Cl on O's site in amorphous InGaZnO4 of low density (5.24 g/cm³), at an O site originally bonded to Ga at 1.81 Å, Ga at 1.86 Å, Zn at 2.00 Å
functional: HISS
remark: a learned potential made the glass; not checked against measurements; one site in one model; a lower form exists
Fermi level, counted upwards from the conduction band minimum, at which the ion takes two electrons and parts into a neutral O vacancy and a distant ion (charge +1): 0.21 eV